{"compound": "wurtzite AlN", "space_group": "P63mc", "system": "Cr on Al's site, neutral, 3 unpaired electrons, 1e20 defects/cm³", "method": "HSE06 (partly with r2SCAN force constants) + T-matrix and Boltzmann transport", "remark": "the same calculation in r2SCAN missed its lab check; leaves out scattering by the defect's spin or reorientation; from a small supercell, whose images affect the defect strongly; the force constants are rough", "mean phonon-defect scattering rate from the force-constant change alone (2 THz) [ns⁻¹]": 2.3, "mean phonon-defect scattering rate from the force-constant change alone (3 THz) [ns⁻¹]": 17, "mean phonon-defect scattering rate from the force-constant change alone (4 THz) [ns⁻¹]": 84, "mean phonon-defect scattering rate from the force-constant change alone (6 THz) [ns⁻¹]": 110, "mean phonon-defect scattering rate from the force-constant change alone (8 THz) [ns⁻¹]": 61, "mean phonon-defect scattering rate from the force-constant change alone (12 THz) [ns⁻¹]": 26}